Simulation summary

Hf2WSi2 (P4/mbm), (100) slab, slab thickness = 9.9 Å | MS-PBEl | E_vac − E_F: 4.0 eV
Ti3Cu2Al4 (C2/m), (010) surface, 6.4 Å film | DFT (PBEsol) | E_vac − E_F: 4.5 eV
CoNi2Cu (R-3m), (11-20) slab, slab thickness = 3.7 Å | r2SCAN meta-GGA | E_vac − E_F: 4.2 eV
LaRhSi2 (P21/m), (010) slab, slab thickness = 8.2 Å | HSE06 hybrid DFT | E_vac − E_F: 3.7 eV
HfGe2BiO8 (I-4m2), (100) slab, slab thickness = 6.8 Å | DFT-LDA | E_vac − E_F: 7.0 eV
Ti2In5 (P4/mbm), (100) surface, 5.0 Å film | DFT-LDA | E_vac − E_F: 3.9 eV
HfTi2N (Cmmm), (100) slab, slab thickness = 11.4 Å | r2SCAN meta-GGA | E_vac − E_F: 4.3 eV
tetragonal cesium superoxide (I4/mmm), (001) slab, slab thickness = 10.7 Å | rev-vdW-DF2 | E_vac − E_F: 4.4 eV
YbPtGe (Pnma), (001) slab, slab thickness = 14.9 Å | DFT (PBEsol) | E_vac − E_F: 3.0 eV
InBiO4 (Cmmm), (100) slab, slab thickness = 10.2 Å | r²SCAN+D3(BJ)-ATM | E_vac − E_F: 7.4 eV
CaRhAsF (P4/nmm), (101) surface, 10.8 Å film | SOGGA | E_vac − E_F: 4.0 eV
HfPdZn2 (F-43m), (110) slab, slab thickness = 8.9 Å | r²SCAN+rVV10 | E_vac − E_F: 4.4 eV
Ca2MgIn6, (10-10) slab, roughly 11 angstroms thick, using the ordered phase's crystallographic axes | DFT (PBEsol) | E_vac − E_F: 3.5 eV
Zr3W3N4 (C2), (100) slab, slab thickness = 11.8 Å | DFT (PBEsol) | E_vac − E_F: 3.4 eV
FeCo4Al3 (P4/mmm), (110) slab, slab thickness = 6.0 Å | DFT (PBEsol) | E_vac − E_F: 4.9 eV
Mg2Zn3Al2 (C2/m), (110) slab, slab thickness = 11.1 Å | optB88-vdW | E_vac − E_F: 3.9 eV